Computed values

crystal	space group	system	functional	remark	formation energy [eV]
As₈Ga₉N	P31m, trigonal	neutral As vacancy (site 1 of 3), supercell size: 36 atoms, reference: pure elements	HSE06	doubtful: it includes the strain energy of another functional's geometry	3.39
ordered Cd₀.₂₅Hg₀.₇₅S₀.₅Te₀.₅	Amm2, orthorhombic	neutral S-on-Hg antisite defect (site 2 of 2), supercell size: 32 atoms, reference: pure elements	r²SCAN	-	1.61
La₃Pt₂Si₄	C2/m, monoclinic	neutral Pt-on-Si antisite defect (next to 2 Pt and 1 Si), supercell size: 27 atoms, reference: pure elements	r²SCAN	-	0.15
BiFS	Pnma, orthorhombic	neutral H interstitial, supercell size: 24 atoms, reference: pure elements	rVV10	-	1.28
Hf₄N₄Nb	I4/m, tetragonal	neutral Hf vacancy, supercell size: 36 atoms, reference: pure elements	PBEsol	-	3.62
ordered Ge₁.₅Si₃.₅C	P3m1, trigonal	neutral Ge vacancy (next to 4 Si), supercell size: 48 atoms, reference: pure elements	OFR2	doubtful: it includes the strain energy of another functional's geometry	1.65
PdRuZr₂	P4/mmm, tetragonal	neutral Ru-on-Zr antisite defect, supercell size: 32 atoms, reference: pure elements	HSE06	doubtful: it includes the strain energy of another functional's geometry	0.73
Al₁₀Cu₂Pt₃	I4/mmm, tetragonal	neutral Al-on-Pt antisite defect (site 1 of 2), supercell size: 30 atoms, reference: pure elements	PBEsol	doubtful	2.93
Au₂SnTi	P4/mmm, tetragonal	neutral Sn vacancy, supercell size: 32 atoms, reference: pure elements	HSE06	doubtful: it includes the strain energy of another functional's geometry	2.19
As₂Rb₂Si	Ibam, orthorhombic	neutral Si self-interstitial, supercell size: 30 atoms, reference: pure elements	PET-OMat-S (machine-learned potential)	-	1.67
ordered Ta₀.₄₃₇₅Nb₀.₅₆₂₅	Pm3̄m, cubic	neutral Ta vacancy (site 3 of 3), 32-atom supercell, Nb-rich conditions	MACE-MPA-0 (machine-learned potential)	-	2.63
vacancy-ordered double perovskite rubidium hexaiodotellurate(IV)	P4/mnc, tetragonal	neutral Te vacancy, supercell size: 36 atoms, reference: pure elements	PBEsol	doubtful: the cell, or its vacuum, may be too small for this result	2.49